Task: estimate the PBE result for Pr₂Fe₂Co₃Cu₂ (space group R-3m).
Answer: unit cell dimension a 5.101 angstrom and lattice constant c 37.58 angstrom

Task: estimate the PBEsol result for Ga₄AlP₂As₃ (space group R3m) (-1.5% biaxial strain in the (0001) plane).
Answer: unit cell dimension a 3.885 angstrom, lattice constant c 48.63 angstrom, ρ_calc 4.646 g/cm3, average nearest-neighbor distance 2.380 angstrom, minimum distance from Ga to its nearest neighbors 2.352 angstrom and largest Ga–ligand distance in the first coordination shell 2.450 angstrom